First-principles data

HSE06 gives the N interstitial (Nᵢ) in HfZrO₄ (space group Pc) (net spin 0 μB at charge +5 and 1 μB at charge +4, in a metastable form at charge +5) (remark: a lower electronic state was found; one charge is never the lowest (negative U); an unsure charge correction; a lower structure may be missing; such values missed their lab check) an emission width at 0 K (electron capture at charge +5) of 0.50 eV.
DD-r2SCAN gives a Hf-on-Al substitution (Hf_Al) in wurtzite AlN (net spin 0 μB at charge +1 and 1 μB at charge 0) (remark: such values missed their lab check) an emission width at 0 K (hole capture at charge 0) of 0.59 eV.
HISS gives an In substitutional adjacent to a Te substitutional (In_Si–Te_Si) in diamond cubic Si (net spin 0 μB at charge +1 and 1 μB at charge 0) (remark: depends on the cell's size; such values missed their lab check) an emission width at 0 K (hole capture at charge 0) of 0.06 eV.
DD-r2SCAN gives a B-on-Si substitution adjacent to a C-on-N substitution (B_Si–C_N) in beta-Si₃N₄ (on the N site with 3 Si neighbours at a mean 1.73 Å, net spin 0 μB at charge +2 and 1 μB at charge +1) (remark: such values missed their lab check) an emission width at 0 K (electron capture at charge +2) of 0.61 eV.
HSE06 gives an O-on-N substitution adjacent to a vacancy on the N sublattice (O_N–V_N) in wurtzite GaN (space group P6₃mc) (net spin 1 μB at charge +1 and 0 μB at charge 0) (remark: such values missed their lab check) an emission width at 0 K (hole capture at charge 0) of 0.40 eV.
HISS gives a Cl-on-C substitution (Cl_C) in 3C-SiC (space group F-43m) (net spin 0 μB at charge +3 and 1 μB at charge +2) (remark: such values missed their lab check) an emission width at 0 K (electron capture at charge +3) of 0.27 eV and an emission width at 0 K (hole capture at charge +2) of 0.28 eV.
DD-r2SCAN predicts that a Ga-on-P antisite defect (Ga_P) in cubic GaP (net spin 3 μB at charge +1 and 2 μB at charge 0) (remark: the spin is unsure; such values missed their lab check) has an emission width at 0 K (electron capture at charge +1) of 0.20 eV.
r2SCAN gives a vanadium-on-Ti substitution in anatase TiO₂ (space group I4₁/amd) (net spin 0 μB at charge +1 and 1 μB at charge 0) (remark: the host also self-traps holes; such values missed their lab check) an emission width at 0 K (hole capture at charge 0) of 0.49 eV.
r2SCAN gives a C-on-O substitution adjacent to a La-on-Hf substitution (C_O–La_Hf) in monoclinic HfO₂ (on the O site with 4 Hf neighbours at a mean 2.20 Å, net spin 1 μB at charge 0 and 0 μB at charge -1) (remark: the host also self-traps holes; such values missed their lab check) an emission width at 0 K (hole capture at charge -1) of 0.50 eV.
HISS predicts that a W-on-Ga substitution (W_Ga) in zinc blende GaAs (net spin 2 μB at charge +1 and 1 μB at charge 0) (remark: the spin is unsure; such values missed their lab check) has an emission width at 0 K (electron capture at charge +1) of 0.10 eV and an emission width at 0 K (hole capture at charge 0) of 0.10 eV.
DD-r2SCAN predicts that a Re-on-In substitution (Re_In) in cubic In₂O₃ (on the In site with 6 O neighbours at a mean 2.18 Å, net spin 2 μB at charge +2 and 3 μB at charge +1, in a metastable form at charge +2) (remark: the host also self-traps holes; such values missed their lab check) has an emission width at 0 K (hole capture at charge +1) of 0.50 eV.
HISS gives an As-on-O substitution (As_O) in monoclinic ZrO₂ (space group P2₁/c) (on the O site with 3 Zr neighbours at a mean 2.09 Å, net spin 0 μB at charge +5 and 1 μB at charge +4, in a metastable form at charge +4) (remark: it has rearranged away from the named sites; one charge is never the lowest (negative U); such values missed their lab check) an emission width at 0 K (electron capture at charge +5) of 0.49 eV.
HSE06 gives a C-on-O substitution adjacent to the H interstitial (C_O–Hᵢ) in alpha-Al₂O₃ (space group R-3c) (net spin 1 μB at charge +2 and 0 μB at charge +1, in a metastable form at charge +2) (remark: one charge is never the lowest (negative U); such values missed their lab check) an emission width at 0 K (electron capture at charge +2) of 0.90 eV.
DD-r2SCAN gives a vacancy on the S sublattice (V_S) in tungstenite (WS₂) (space group P6₃/mmc) (net spin 0 μB at charge 0 and 1 μB at charge -1) (remark: such values missed their lab check) an emission width at 0 K (electron capture at charge 0) of 0.10 eV and an emission width at 0 K (hole capture at charge -1) of 0.09 eV.
HSE06 gives a Co-on-Al substitution (Co_Al) in rhombohedral LaAlO₃ (net spin 3 μB at charge -1 and 2 μB at charge -2) (remark: such values missed their lab check) an emission width at 0 K (hole capture at charge -2) of 0.51 eV.
r2SCAN gives an O-vacancy complex (O_C–V_C) in C (space group Fd-3m) (net spin 3 μB at charge -1 and 2 μB at charge -2) (remark: the spin is unsure; such values missed their lab check) an emission width at 0 K (hole capture at charge -2) of 0.30 eV.